DFT results

[DD-r2SCANH] trigonal HfSn₄S₂Se₈ (#156), Ti-for-Sn substitution (TiSn) (site 2 of 4), substituted fraction x = 1/12: calculated largest Eg near the Fermi energy = 0.666 eV, calculated occupied-unoccupied gap = 0.666 eV
[HSE06 hybrid DFT] trigonal discandium carbide (Sc₂C) (#164), O-for-C substitution (OC), substituted fraction x = 1/9: mean density of states in a window of roughly ±0.4 eV centred on EF = 0.596 states/eV per atom
[TM] marcasite-type ruthenium dinitride (100) surface, 8.1 Å thick film: E_vac − EF = 4.53 eV
[r2SCAN meta-GGA] monoclinic Ga₂AlP₃ (010) surface (#9), 11.6 Å thick film: calculated smallest direct gap = 2.040 eV
[vdW-DF2] hexagonal lanthanum bromide (#176), Se-for-Br substitution (SeBr), substituted fraction x = 1/18: net spin magnetic moment per cell = 0.999 μB, largest atomic spin magnetic moment = 0.434 μB
[r2SCAN+SOC] Zr4Sb2AsP (P-3m1), neutral As vacancy, 32-atom cell, from the pure elements (remark: doubtful: it includes the strain energy of another functional's geometry): energy of formation = 4.57 eV
[rVV10] trigonal Sn₂Sb₂Se₅ (#164): elastic stiffness coefficient c33 = 54.13 GPa, elastic stiffness coefficient c44 = 31.06 GPa, νH = 0.257
[HISS] monoclinic MgAl₂GeO₆ (100) surface (#15), 7.9 Å thick film: calculated smallest direct gap = 5.861 eV
[HSE06 hybrid DFT] hexagonal Fe₇Co (112̄0) surface (#187), 3.6 Å thick film (remark: doubtful: the cells may differ in a second way, such as a distortion that only some of them made, so their differences needn't come from the stated change): net spin moment = 2.93 Bohr magnetons per atom
[r2SCAN meta-GGA] ZrAuIn (F-43m), (110) surface, 15.9 Å film: E_surf = 1.79 J/m2
[r2SCAN meta-GGA] tetragonal Sc₃Ru₂Co (101) surface (#123), 11.9 Å thick film: E_surf = 2.26 J/m2
[r2SCAN meta-GGA] orthorhombic Ru₃NiAl₆ (#38), neutral Ru vacancy (VRu) (next to 9 Al, 4 Ni and 1 Ru), 30-atom host supercell, chemical potentials taken from the elemental phases: energy of formation = 1.69 eV
[DFT (PBEsol)] hexagonal TiCu₃Al₂ (#194): B0 = 139 GPa
[r2SCAN meta-GGA] PdCu4In (F-43m), Fe substituting for Cu, 1 in 16: cell parameter a = 6.884 Å, ⟨d⟩ from the doped site to its 6 NNs = 2.461 Å, volumetric strain based on volume per atom = 0.633 %
[r2SCAN meta-GGA] hexagonal Ge₅Si (101̄0) surface (#189), hydrogen-terminated film, 11.9 Å thick: E_vac − E_VBM = 4.51 eV
[HSE06 hybrid DFT] monoclinic KNa₂PO₃S (#8), Se-for-S substitution (SeS), substituted fraction x = 1/4: ΔE_sub = 0.39 eV